## SrAg₂Al₅ in Immm, copper dopant on a silver site, 1 in 8
r2SCAN results
electronic density of states near the Fermi level (within about 0.4 eV): 0.271 states/eV per atom

## scheelite-type zirconium germanate, nickel dopant on a germanium site, 1 in 4
r2SCAN results
calculated max. energy gap near EF: 2.566 eV
calculated electronic gap between occupied and empty levels: 0.068 eV

## CuZnBi in F-43m, (110) surface, 6.6 Å film
HISS results
remark: doubtful
WF: 4.52 eV

## W₂Co in I4/mcm, (101) surface, 5.5 Å film
PBEsol results
electronic density of states near the Fermi level (within about 0.2 eV): 1.250 states/eV per atom

## Ba₂RuFeO₆ in Fm-3m, sulfur dopant on an oxygen site, 1 in 24
r2SCAN results
remark: not the ground state; doubtful: the cells may be in different spin or electronic states, so their differences needn't come from the stated change
net spin magnetization integrated over the cell: 31.81 μ_B

## Mg₃Y₃Zn₂Al, (10-10) slab, about 13 Å thick (on the ordered crystal's own axes), with La for the outermost Y
r2SCAN results
remark: doubtful: the cells may differ in a second way, such as a distortion that only some of them made, so their differences needn't come from the stated change
WF: 2.65 eV

## Ta₂Mo in I4/mmm, neutral tantalum antisite on the molybdenum site, 27-atom cell, Ta-rich
PBEsol results
E_f: 0.20 eV

## Cu₅Si (pentacopper silicide) in P-62m, neutral copper monovacancy (next to 9 Cu and 3 Si), 36-atom cell
HSE06 results
electronic density of states near the Fermi level (within about 0.4 eV): 0.258 states/eV per atom

## MgTiIrPt in I-4m2, (100) surface, 10.3 Å film
HSE06 results
calculated energy gap: 0.00 eV

## Sn₅Ge₈Si in Cm, indium dopant on a tin site (site 2 of 5), 1 in 15
LDA results
substitution energy: 0.40 eV

## RbNa2Bi in Fm-3m, (110) surface, 14.1 Å film
PBEsol results
calculated energy gap: 0.00 eV

## Ga4As3Sb in Cm, Se substituting for Sb (site 2 of 2), 1 in 6
r2SCAN results
substitution energy: -0.23 eV